Simulation summary

r2SCAN gives a (11-1)-oriented surface of SrHfGe2O7 (C2, No. 5) (outermost layer O, subsurface O and Hf and, on the other side, outermost layer O, subsurface Sr) a mean surface energy of 1.39 J/m² and a mean tensile surface stress averaged over directions of 1.4 N/m.
r2SCAN predicts that a (110)-oriented surface of K3O(NO2) (I4cm, No. 108) (outermost layer O, subsurface K2O2N2, from the bulk band edges) has an ionization potential of 2.84 eV.
r2SCAN gives a (01-12)-oriented surface of Al2(SeO4)3 (R-3, No. 148) (outermost layer a half layer of O, subsurface a half layer of O and O) a filled surface states above valence top of 0.58 eV and a tensile surface stress averaged over directions of 1.0 N/m.
r²SCAN with HSE06 band edges gives a F vacancy in La(CO3)F (P-62m, No. 189) (Wyckoff position 1a at (0, 0, 0), chemical potentials most favourable to the defect) (remark: The perfect crystal gains by a distortion that a defect or a carrier set off in another calculation, so it is probably unstable at 0 K, and these numbers are for the undistorted form; From another starting structure this defect rearranged the whole cell, so a lower form exists, its energies are upper limits, and its levels may be wrong) a formation energy with Fermi level in mid gap of 0.83 eV.
r2SCAN gives a (100)-oriented surface of tetragonal Nb5Ge3 (outermost layer Nb, subsurface Ge) a work function of 3.34 eV.
r²SCAN with HSE06 band edges predicts that Li on Cd's site in Cd3BeS4 (I-42m) (site 2a at 0 0 0) has a transition level above valence band (0/-1) of 0.46 eV and a transition level below conduction band (0/-1) of 2.24 eV.
r2SCAN predicts that a (100)-oriented surface of Nb6SbTe (Pm-3, No. 200) (outermost layer a half layer of Nb, subsurface Nb2Te) has a work function of 3.66 eV.
r2SCAN gives a (10-11)-oriented surface of Zr2Ta3Ir (P6_3/mmc, No. 194) (outermost layer a half layer of Ir, subsurface Ta) a tensile surface stress averaged over directions of 2.5 N/m.
HSE06 predicts that a random substitutional alloy of Bi2O2Te0.125Se0.875 (I4/mmm, No. 139) has a gaps to the conduction edge at other points (zone-boundary point k = (0.5, 0.5, 0)) of 1.30 eV.
r²SCAN+rVV10 with HSE06 band edges predicts that an Al-for-Ge substitution in BaCu2GeSe4 (P3_121, No. 152) has a transition level above valence band (0/-1) of 0.06 eV and a transition level below conduction band (0/-1) of 1.61 eV.
r²SCAN with HSE06 band edges predicts that a native Y interstitial in YB3O6 (Ibam, No. 72) (in the growth regime where the defect forms most readily) has a formation energy with Fermi level at valence band top (charge +3) of -4.17 eV, a formation energy with Fermi level at valence band top (charge +2) of 0.10 eV, a formation energy with Fermi level at valence band top (charge +1) of 3.31 eV, a formation energy with Fermi level at valence band top (charge 0) of 8.40 eV, a formation energy with Fermi level at valence band top (charge -2) of 19.63 eV and a formation energy with Fermi level at valence band top (charge -3) of 25.63 eV.
r2SCAN predicts that a (110)-oriented surface of ScGaO3 (C2/c, No. 15) (outermost layer O, subsurface Sc, from the bulk band edges) has an ionization potential of 7.04 eV.
r2SCAN gives a neutral Cu vacancy in HfCu2P2 (P-3m1, No. 164) (Cu-rich growth conditions) a unrelaxed formation energy of 0.35 eV and a change of net moment of 0.0 μB.
r2SCAN gives a (001)-oriented surface of Ga7BN8 (Cm, No. 8) (outermost layer N, subsurface Ga2N, from the bulk band edges) an electron affinity of 3.23 eV.
r²SCAN+rVV10 gives Sr3Ni (Cmcm, No. 63) a volume of 37.6 Å³ per atom.
PBE0 predicts that a W-for-In substitution next to H in an interstitial position in InGaZnO4 (P2/m, No. 10) (ordered alloy) has a binding energy (positive if they attract) (W_In(+2) + H_i(+1) → W_In–H_i(+3)) of -0.36 eV and a binding energy (positive if they attract) (W_In(+1) + H_i(+1) → W_In–H_i(+2)) of -0.19 eV.